Compound & Symmetry & System & Functional & Remark & Classical thermal barrier for hole capture from the 1D configuration-coordinate model, starting charge state +5 [eV] & Marcus barrier for hole capture in charge state +5 [eV] \\
\hline
monoclinic HfO₂ & P2₁/c, monoclinic & P dopant on an O site, 3-fold Hf-coordinated O site, mean distance 2.08 Å, total magnetic moment 1 μB for q = +6 and 0 μB for q = +5, metastable configuration for q = +5 & DD-r2SCAN & it has rearranged away from the named sites; one charge is never the lowest (negative U); an unsure charge correction; one vibration describes it poorly; the host also self-traps holes; such barriers missed their lab check, and real ones can be far lower & 0.04 & 0.02 \\